At the mBEEF level, Ti substituting for Sc in ScIn2N3 (P-3m1) (1 in 4) shows a calculated widest band gap in the vicinity of the Fermi level of 1.319 eV and a calculated electronic gap between occupied and empty levels of 0.000 eV. At the LDA level, Ta4Se3S5 (Cm) (remark: doubtful: it includes the strain energy of another functional's geometry) shows an E_form of -1.1 eV atom⁻¹. According to r²SCAN, the (110) surface of Al2GeTe (I-42d) (10.5 Å film) has an ionization energy of 5.0 eV. At the SOGGA level, the (10-10) surface of TiV2 (P63/mmc) (8.7 Å film) shows a near-Fermi-level density of states (DOS, window half-width ≈ 0.2 eV) of 1.559 states/eV per atom. At the PBEsol level, a (001)-cut slab of EuVO4 (approx. thickness 11 Å, Se instead of the outermost O) shows a workfunction of 4.8 eV. According to r²SCAN, Pb4STe3 (P-1) has a volume per atom of 33 Å^3/atom. According to MACE-MPA-0 (machine-learned potential), BaAlGa3O7 (P63) has an E_form of -2.5 eV atom⁻¹. According to r²SCAN+SOC, ZrIrP (Pnma) has a near-Fermi-level density of states (DOS, window half-width ≈ 0.4 eV) of 0.228 states/eV per atom. According to PBEsol, Mn substituting for Fe in UFe2P2 (I4/mmm) (1 in 10) has an a-axis length of 3.769 Å, a lattice constant c of 9.174 Å, a ⟨d⟩ from the doped site to its 4 NNs of 2.214 Å and a lattice volume change on a per-atom basis of 0.228 %. According to rVV10, a neutral Mo vacancy defect in MoVSe4 (P-6m2) (24 atoms/cell) has an average outward displacement of the defect's nearest neighbors of -0.027 Å and a maximum host-atom displacement of 0.030 Å. According to HSE06, the (001) LaRhGe surface (C2/m) (20.7-Å-thick slab) has a workfunction of 2.6 eV. At the LDA level, Pd8AgGa2 (C2/m) shows a near-Fermi-level density of states (DOS, window half-width ≈ 0.4 eV) of 0.574 states/eV per atom. According to LDA, the (11-20) Li2BaSrBi2 surface (P-3m1) (9.9-Å-thick slab) has a calculated smallest direct gap of 0.636 eV. According to TM, Pd substituting for Pt in Pt3Bi2Se2 (I213) (1 in 12) has a near-Fermi-level density of states (DOS, window half-width ≈ 0.4 eV) of 0.264 states/eV per atom. According to PBEsol, HfO2 (P42/nmc) has an a-axis length of 3.567 Å and a lattice constant c of 5.166 Å. According to PET-OMAD-S (machine-learned potential), TiMo2NbC4 (C2/m) has an E_form of -0.4 eV atom⁻¹. At the PET-OMAD-S (machine-learned potential) level, a neutral P vacancy in BeSnPAs (Cc) (32-atom cell, from the pure elements) shows an energy of formation of 2.0 eV. At the PBEsol level, the (110) CaPtAs surface (Pmc21) (7.8-Å-thick slab) shows a conduction band minimum below the vacuum level of 3.4 eV. According to PBEsol, TiPd4 (I4/m) has a near-Fermi-level density of states (DOS, window half-width ≈ 0.2 eV) of 1.000 states/eV per atom. According to r²SCAN, the (110) Fe2PtAu surface (P4/mmm) (7.6-Å-thick slab) has a magnetic moment of 1.7 μB/atom. According to r²SCAN+SOC, VTaC2 (P3) has a near-Fermi-level density of states (DOS, window half-width ≈ 0.4 eV) of 0.445 states/eV per atom. At the HISS level, the (11-20) Ca2NH surface (R-3m) (7.1-Å-thick slab) shows a conduction band minimum below the vacuum level of 1.3 eV. At the GAM level, the (110) Ta3As surface (I-4) (14.5-Å-thick slab) (remark: doubtful: it includes the strain energy of another functional's geometry) shows a γ_surf of 2.2 J/m². According to vdW-DF2, Ru at the Co position in CoPtGe2 (P21/m) (substitution level 1/8) (remark: doubtful: it includes the strain energy of another functional's geometry) has a substitution energy E_sub of 0.0 eV. According to rev-vdW-DF2, a neutral Cd-on-Te antisite defect (next to 3 Cd and 3 Pb) in Pb2CdSnTe4 (R3m) (vs. pure elements, 32 atoms/cell) has an energy of formation of 1.6 eV. At the r²SCAN level, a neutral La vacancy defect in SrLaRu2Si2 (P4mm) (vs. pure elements, 24 atoms/cell) shows an energy of formation of 2.7 eV. According to EAM (force field), the (110) Ti2CoPd surface (P4/mmm) (5.9-Å-thick slab) has a γ_surf of 1.6 J/m². According to GW (G0W0 from r²SCAN), a neutral Te vacancy defect (site 3 of 3) in WMoSeTe3 (Pmm2) (24 atoms/cell) has a calculated widest band gap in the vicinity of the Fermi level of 0.688 eV and a calculated electronic gap between occupied and empty levels of 0.688 eV. At the r²SCAN+D3(BJ) level, Ru substituting for Ag in chalcopyrite AgAlS2 (I-42d) (1 in 10) shows a total spin magnetic moment of the cell of 3 μ_B and a largest single-site spin moment (m_max) of 2.165 μ_B. According to r²SCAN, La6Ag2Zn (P-3m1) has a calculated VBM–CBM gap of 0.0 eV. According to r²SCAN, a neutral Li interstitial in Ga4AlP4As (I-4) (30-atom cell) has a maximum host-atom displacement of 0.077 Å. At the r²SCAN level, B at the C position (site 3 of 3) in KHgC3N3S3 (P21/m) (substitution level 1/12) shows a total spin magnetic moment of the cell of 1 μ_B and a largest single-site spin moment (m_max) of 0.356 μ_B.